Simulation summary

With PBEsol, we obtain for SrGaAlTe4 (P4/nbm) (on the lattice of BaGaAlTe4) (remark: doubtful) a one-third of the trace of the high-frequency dielectric tensor of 8.275 and a directionally averaged long-wavelength refractive index of 2.877.
Calculations on the Cu-Pd compound Cu5Pd (R32, No. 155) with AM05 yield a calculated E_gap of 0.00 eV.
With PET-OMat-S (machine-learned potential), we obtain for the Nb-W compound Nb4W5 (P-3m1, No. 164) a volume of 17.0 Å3/atom.
When MgTiO3 (geikielite, R-3) is measured, the band gap is 3.7 eV. With HSE06, we obtain for MgTiO3 (C2/m) a calculated E_gap of 5.21 eV.
Calculations on hexagonal CrSi2 (+4.5% uniaxial strain along [11-20]) with MACE-MPA-0 (machine-learned potential) yield a lowest optical-branch frequency at the BZ center (negative for an imaginary mode) of 173.2 cm-1.
Calculations on TeS2 (R-3m, No. 166) (+2.4% uniaxial strain along [11-20]) with r²SCAN+D3(BJ) (remark: without LO-TO splitting) yield a highest-frequency Γ mode without LO–TO splitting of 290 cm-1.
When La2Te3 (I-43d) is measured, the band gap is 1.4 eV. Calculations on lanthanum telluride (La2Te3) (R-3c, No. 167) with PBEsol yield a calculated E_gap of 1.57 eV.
With PET-MAD-S 1.6 (machine-learned potential), we obtain for Hg3SeTe2 (P-4m2) a volume of 33.6 Å3/atom.
Calculations on TiMo3S5Te3 (P3m1, No. 156) with rVV10 yield a density of states within about 0.4 eV of the Fermi energy of 0.314 states/eV per atom.
Calculations on Pd2Cu2Sn (I4mm) (on the lattice of Au2Cu2Sn) with HSE06 yield a density of states within about 0.2 eV of the Fermi energy of 0.286 states/eV per atom.
With r2SCAN, we obtain for ordered InP0.25As0.5Sb0.25 (I-42m, No. 121) a volume of 29.3 Å3/atom.
Calculations on Na2PbGeSe4 (Cm, No. 8) with r2SCAN yield an a of 7.607 Å, a cell parameter along the b axis of 10.32 Å, a unit-cell edge length c of 6.266 Å, a mass per unit volume of 5.213 g cm⁻³, an avg. NN distance rNN of 2.594 Å and an interaxial angle β in the conventional cell of 123.8 °.